formula; space group; case; theory; remark; result
Sb2O3; R-3c; -; PBEsol; -; median optical excitation energy 5.472 eV
CuAlSe2 (copper aluminum selenide); Cm; using the CuAlS2 cell parameters; GAM; -; median optical excitation energy 5.250 eV
InSbSSe2; P3m1; +0.5% uniaxial strain parallel to [11-20]; r2SCAN+rVV10; -; median optical excitation energy 3.416 eV
Zn8S5Se2Te; P3m1; +1.5% biaxial strain parallel to (0001); TASK; -; median optical excitation energy 7.229 eV
AgAlO2; P63/mmc; -; TPSS; -; median optical excitation energy 4.808 eV
NaYbF3; Pm-3m; -; r²SCAN; 4f levels left out; median optical excitation energy 15.08 eV
HfSn3O8; P422; -; r²SCAN; -; median optical excitation energy 8.920 eV
Ga2Se3 (gallium sesquiselenide); Pnma; -; r2SCAN+rVV10; -; median optical excitation energy 5.439 eV
Mg2HgZnS4; Cm; -1.5% biaxial strain in the (010) plane; r²SCAN; -; "median optical excitation energy 6.668 eV; strain energy 3.441 meV atom⁻¹; mean in-plane normal stress in the tension-positive convention -1.564 GPa"
Ca2YSbO6; Fm-3m; -; PBEsol; -; median optical excitation energy 8.091 eV
AlBiO3; C2/m; +1% biaxial strain parallel to (001); HSE06+BSE; -; median optical excitation energy 6.395 eV
FrKGaAgCl6; F-43m; -; TM; -; median optical excitation energy 8.471 eV
AuCl3 (auric chloride); P21/c; [001], [010] shear strain component = +4.5%; OFR2; -; median optical excitation energy 4.151 eV
Sb2SO6; Ccce; using the Sb2SeO6 cell parameters; PBEsol; -; median optical excitation energy 5.609 eV
Rb2GeBr3Cl2I; Cm; Cm order with 60% unlike pairs; r²SCAN; -; median optical excitation energy 7.599 eV
MgZnSiO4; Cm; -; PBEsol; -; median optical excitation energy 10.41 eV
Sc2VAsO8; I-4; -; PBEsol; -; median optical excitation energy 6.597 eV
rhombohedral S; R-3; -1.5% biaxial strain in the (11-20) plane; rev-vdW-DF2; -; "median optical excitation energy 4.684 eV; strain energy 1.175 meV atom⁻¹; mean in-plane normal stress in the tension-positive convention -0.495 GPa"
NaBaP; F-43m; -; HSE06+BSE; -; median optical excitation energy 3.623 eV
CS2 (carbon bisulfide); Cmce; P = 1 GPa; rev-vdW-DF2; -; median optical excitation energy 3.852 eV
MgAl2SnO6; P-3m1; P = 6 GPa; r2SCAN+D3(BJ); -; median optical excitation energy 10.90 eV
Kr; Fm-3m; at 8 GPa; r²SCAN; -; median optical excitation energy 13.35 eV
Cd3ZnSeTe3; P3m1; -; HSE06+BSE; -; median optical excitation energy 3.944 eV
C5N4; R3c; +3% biaxial strain in the (11-20) plane, other dimensions held; HSE06+BSE; -; median optical excitation energy 10.56 eV
BaSrZn2Cl8; I-4; -; r²SCAN; -; median optical excitation energy 9.976 eV
Ag4C4N4Te3S; Pm; +3% biaxial strain parallel to (001); PBEsol; -; "median optical excitation energy 5.059 eV; strain energy 3.685 meV atom⁻¹; mean in-plane normal stress in the tension-positive convention 0.875 GPa"
HfRuFeGe; F-43m; -; r²SCAN; -; median optical excitation energy 2.514 eV
CaPb4Te5; I4/m; -; SCAN; -; median optical excitation energy 2.329 eV
GaAlS3; Cmc21; -; rev-vdW-DF2; -; median optical excitation energy 6.027 eV
TlSe-type indium(II) telluride; -; +1.6% uniaxial strain parallel to [001]; r²SCAN; -; "median optical excitation energy 3.241 eV; strain energy 1.287 meV atom⁻¹; uniaxial stress (+ tensile, − compressive) 0.803 GPa"
In4GaP3As2; Imm2; -; PBEsol; -; median optical excitation energy 3.618 eV
HgSb2SeSCl2; Cm; -; PBEsol; -; median optical excitation energy 3.435 eV